First-principles data

Formula  Space group  Case  Functional  Remark  Migration barrier for diffusion in three dimensions (without zero-point energy) [eV]  Migration barrier for diffusion in three dimensions (with zero-point energy from r2SCAN) [eV]
Pd2Si  P-62m, No. 189  O_i migration  RPBE on rescaled r2SCAN geometries  not checked against measurements; reaching this path from the most stable site may cost more  1.55  1.57